Crystal  Symmetry  Method  Result  observed
(SF3)(BF4)  R3m  r2SCAN+rVV10  enthalpy of formation -2.37 eV per atom  (SF3)(BF4) (phase not stated): formation enthalpy = -2025 kJ/mol, or -2.332 eV/atom (298 K)
triclinic GeTe2S8O18F6  P-1, #2  HSE06+D3  ΔE vs. competing phases 26 meV/atom  -
hexagonal Tc6IrSi  P-6m2, #187  r2SCAN  shear modulus μ 104 GPa; Young modulus 281 GPa  -
rhombohedral Ti4Ge2N7  R3m, #160  r2SCAN, from the optical spectrum  ħω_p (Drude) 2.06 eV  -
NaAlGeO4  Pnma  HSE06  enthalpy of formation -2.24 eV per atom  -
orthorhombic Ca3YSi4  Pmm2, #25  r2SCAN  width of the photon-energy range with indefinite permittivity 0.00 eV; CIE 1976 a,b chroma 4; perceptual lightness L* 68; CIE a* -3; yellowness (b*) -1; minimum principal-axis plasma energy ħω_p,min 1.35 eV  -
hexagonal BaPdCu (11-22)  P-6m2, #187  LDA  electron work function 3.18 eV  -
rhombohedral BeMoN2  R3m, #160  r2SCAN+rVV10  theoretical density 6.31 g/cm^3; cohesive energy Ec 5.84 eV per atom  -